[r2SCAN+rVV10] Cu3BS4 (I-42m): E_form = -0.42 eV per atom
[r2SCAN+rVV10] CuCd2GaSe2S2 (Cm): bulk modulus B = 47 GPa
[the bands' velocities (r2SCAN, with PBEsol's spin-orbit correction)] platinum arsenide (PtAs) (P-3m1): r²SCAN intraband plasma frequency with spin-orbit coupling correction, if any = 6.46 eV
[r2SCAN+rVV10] In4CdSb4S (11-20) (R3m): VBM depth below vacuum = 4.91 eV
[r²SCAN] Y3Sb2Te (10-13) (P-3m1): WF = 3.44 eV
[r²SCAN] Ho6WO12 (R-3): phonon thermal conductivity κ_ph in the direction where it is highest, from the Boltzmann equation with r2SCAN at 300 K = 4.90 W m⁻¹ K⁻¹
[r²SCAN] GaZn2O2N (010) (Cmc21): specific surface energy = 1.29 J/m^2
[G0W0@r2SCAN, with spin-orbit coupling where it matters, averaged at 300 K, over all directions] magnesium tin oxide (Mg2Sn3O8) (P4332): direction-averaged hole mass from G0W0 = 10.27 m₀
[r²SCAN] Ta2V2AuC3 (P63/mmc) (remark: the magnetic order is undecided): maximum on-site magnetic moment = 0.55 Bohr magnetons, saturation magnetisation μ_0M_s = 0.00 T, absolute DOS spin polarization at E_F = 0.00 %, energy of the lowest non-ferromagnetic order relative to the ferromagnetic state = -1 meV per magnetic atom
[r2SCAN+rVV10] magnesium cadmium zinc telluride (MgCdZn2Te4) (I-4), temperature: 300: phonon thermal conductivity κ_ph in the direction where it is highest, from the Boltzmann equation with r2SCAN at 300 K = 6.87 W m⁻¹ K⁻¹, mean κ_lat at 300 K with no phonon–isotope scattering (r2SCAN phonon BTE) = 6.90 W m⁻¹ K⁻¹, four-phonon scattering fraction for heat-carrying modes at 300 K from the Boltzmann transport equation with r2SCAN = 19.4 %, Λ_50 at 300 K (phonon BTE, r2SCAN) = 230.2 nm, lattice contribution to the thermal conductivity along a at 300 K (Boltzmann transport, r2SCAN functional) = 6.87 W m⁻¹ K⁻¹, lattice contribution to the thermal conductivity along b at 300 K (Boltzmann transport, r2SCAN meta-GGA) = 6.87 W m⁻¹ K⁻¹
[OFR2] titanium niobium carbide (TiNb4C4) (I4/m): average volume per atom = 12.2 Å^3/atom
[r2SCAN with the gap of HSE06, with independent particles] alpha-V2Mg2O7: extinction coefficient k of the film at 193 nm = 1.01, film refractive index at 193 nm = 2.14
[r2SCAN+rVV10] CdAg2GeTe3S (Cm): E_form = -0.21 eV per atom
[r²SCAN] K2Si4O9 (P-1): shear modulus G = 19 GPa, elastic modulus (E) = 44 GPa [expt.: K2Si4O9 (amorphous): shear modulus 19.35 GPa, Young's modulus 48 GPa]
[r²SCAN] Na2SiO3 (Cmc21): lattice contribution to the thermal conductivity along a at 300 K (Boltzmann transport, r2SCAN functional) = 4.62 W m⁻¹ K⁻¹, lattice contribution to the thermal conductivity along b at 300 K (Boltzmann transport, r2SCAN meta-GGA) = 4.91 W m⁻¹ K⁻¹, κ_ph ∥ c (300 K, BTE, r2SCAN) = 7.49 W m⁻¹ K⁻¹, Λ_50 at 300 K (phonon BTE, r2SCAN) = 22.8 nm, mean κ_lat at 300 K with no phonon–isotope scattering (r2SCAN phonon BTE) = 5.69 W m⁻¹ K⁻¹, four-phonon scattering fraction for heat-carrying modes at 300 K from the Boltzmann transport equation with r2SCAN = 10.4 %
[HSE06+D3] MoTe2 (P63/mmc): net magnetization = 0.00 μ_B/atom
[r2SCAN+rVV10] intermetallic Ba6Rh2Ag (P-31m): shear modulus G = 8 GPa, elastic modulus (E) = 20 GPa
[r²SCAN] indium hafnium sulfide (In2HfS3) (P21/m): bulk modulus B = 19 GPa
[r²SCAN] GaGeBr (010) (Cmcm): VBM depth below vacuum = 4.74 eV
[phonons alone in r2SCAN, at 300 K] intermetallic BaAg (Pnma): electron MFP at 300 K (r²SCAN, incl. SOC correction if any) = 6.0 nm, resistivity due to phonon scattering at 300 K, calculated with the r2SCAN functional and any correction for spin-orbit interaction = 51.80 μΩ·cm
[r2SCAN, for the best-conducting or the mean polarisation] intermetallic Cr2Mn3Ga (P4/mmm) (remark: above a zero of ε1 at 1.26 eV that is too damped to count): energy ħω_pl of the lowest plasma resonance (highest-conductivity or mean polarisation) = 15.16 eV
[r2SCAN+U] cesium barium cobalt fluoride (CsBaCoF6) (F-43m) (remark: without LO-TO splitting): highest optical phonon frequency at Γ = 566 cm^-1
[HSE06] K2SiAs2 (Ibam): BTE-calculated a-axis lattice thermal conductivity κ_L at T = 300 K at the HSE06 level = 0.93 W m⁻¹ K⁻¹, BTE-calculated LTC along the b axis at 300 K using HSE06 = 0.77 W m⁻¹ K⁻¹, lattice thermal conductivity along the c axis at 300 K (BTE, HSE06) = 2.51 W m⁻¹ K⁻¹, cutoff MFP giving half of the total lattice thermal conductivity at 300 K by the BTE with the HSE06 hybrid functional = 16.4 nm, isotropic average of κ_l at 300 K in the absence of isotopic disorder (HSE06 Boltzmann transport calculation) = 1.42 W m⁻¹ K⁻¹, τ_4ph⁻¹/τ_tot⁻¹ for heat-carrying phonons at T = 300 K (HSE06, Boltzmann equation) = 12.4 %
[Meep, on r2SCAN with the gap of HSE06] tetragonal HfSrO3 (I4/mcm): metalens zone efficiency at 532 nm = 24.8 %
[r2SCAN+rVV10] NdP3O9 (C2221): shear modulus G = 30 GPa, elastic modulus (E) = 80 GPa
[r²SCAN] titanium aluminum oxide (Ti3AlO) (Cmcm), (001) surface plane: specific surface energy = 1.93 J/m^2
[r²SCAN] intermetallic Mg3HfIr4 (P4/mmm): E_form = -0.65 eV per atom
[Boltzmann equation in the hybrid HSE06, with Cd's mass set to 65.4] Cd4OS3 (P-43m), temperature: 300, mass of: Cd, mass: 65.4: wave-like tunneling fraction of κ_L at 300 K from the HSE06 Boltzmann transport equation with one element's atomic mass altered = 1.76 %, HSE06-BTE ratio of four-phonon to total scattering for heat-conducting modes at T = 300 K, with the mass of one atomic species altered = 25.6 %, 50% heat accumulation mean free path Λ_50 at 300 K from the Boltzmann transport equation (HSE06, mass substitution on one element) = 109.3 nm, HSE06 phonon BTE thermal conductivity in the a direction at 300 K with a modified mass for one atomic species = 9.44 W m⁻¹ K⁻¹, lattice thermal conductivity along the b axis at 300 K from the Boltzmann transport equation in HSE06 with the atomic mass of one element changed = 9.44 W m⁻¹ K⁻¹, lattice thermal conductivity along the c axis at 300 K (BTE, HSE06) with the atomic mass of one element altered = 9.44 W m⁻¹ K⁻¹
[r²SCAN] rubidium sodium tantalum oxide (RbNa2TaO4) (I-42m): net magnetization = 0.00 μ_B/atom
[r²SCAN] scandium hafnium oxide (Sc4Hf3O12) (P-1), (112) surface plane: VBM depth below vacuum = 6.75 eV
[r2SCAN+rVV10, from the Fermi surface] PdAsSe (P213): average plasma frequency = 3.61 eV
[r²SCAN] Nb3Li4TeO12 (P1): net magnetization = 0.00 μ_B/atom